Computed values

formula & space group & system & method & remark & result \\
\hline
Co$_{2}$FeAlMn$_{4}$C$_{8}$ & C2 & - & PBEsol & - & volume 9.8 Å³/atom \\
Co$_{6}$V$_{7}$ & - & slab model of the (10$\bar{1}$1) surface, approximately 8 Å thick & BEEF-vdW & - & computed band gap 0.00 eV \\
Fe6PdNi5 & Cmmm & (010) surface, 10.6 Å film & HSE12s & doubtful: the cells may be in different spin or electronic states, so their differences needn't come from the stated change & net moment 1.97 μB/atom \\
Zn$_{5}$Ir$_{2}$La$_{5}$ & C2/m & (100)-oriented surface, 11.5 Å slab & r2SCAN & - & computed band gap 0.00 eV \\
ZnMg$_{2}$O$_{3}$ & I4/mmm & substitutional H impurity at the O site (next to 2 Mg and 4 Zn), site fraction 1/15 & PBEsol & - & substitution energy 5.71 eV \\
In$_{2}$Pd & Fm$\bar{3}$m & (111)-oriented surface, 14.7 Å slab & HSE06 & - & computed band gap 0.00 eV \\
Fr$_{2}$HCl & R$\bar{3}$m & - & r2SCAN+SOC & - & mean electron mass 0.46 m_e \\
MnSe$_{2}$O$_{5}$ & C2/c & neutral Mn vacancy defect, periodic cell with 32 atoms & HSE06 & - & mean outward shift of the defect site's first shell of neighbours 0.208 Å; largest shift of a host atom 0.425 Å \\
InTa$_{4}$ & I4/m & - & HSE06 & - & density of states within about 0.2 eV of the Fermi level 0.358 states/eV per atom \\
CuCoRhIr & P3m1 & (11$\bar{2}$0)-oriented surface, 7.9 Å slab & optB88-vdW & - & density of states within about 0.2 eV of the Fermi level 1.292 states/eV per atom; spin polarisation near the Fermi level -13.70 %; largest spin moment on one atom 1.791 μB \\
MgZnS2 & I-42d & (110) surface, 3.9 Å film & HISS & - & electron affinity 2.76 eV \\
Al$_{2}$IrCr & Fm$\bar{3}$m & (110)-oriented surface, 8.5 Å slab & LDA & doubtful: it includes the strain energy of another functional's geometry & surface energy 2.13 J/m2 \\
ScMg$_{4}$Ca$_{3}$ & P4/mmm & (110)-oriented surface, 8.0 Å slab & PBEsol & - & surface energy 0.74 J/m2 \\
Pd3Ni & P63/mmc & (0001) surface, 8.8 Å film & r2SCAN & - & surface energy 1.36 J/m2 \\
Pd3PtSn8 & Pm-3m & - & LDA & doubtful: it includes the strain energy of another functional's geometry & energy of mixing from PtSn2 and PdSn2 in the Fm-3m structure 2.909 meV/atom \\
Ag$_{5}$Au$_{3}$ & I$\bar{4}$m2 & (100)-oriented surface, 10.2 Å slab & PBEsol & - & surface energy 1.15 J/m2 \\